| compound | symmetry | method | volume [Å³/atom] |
|---|---|---|---|
| PtS6Sn2 | C2/m, #12 | rVV10 | 22 |
| HRu | Fm-3m, #225 | r2SCAN | 8 |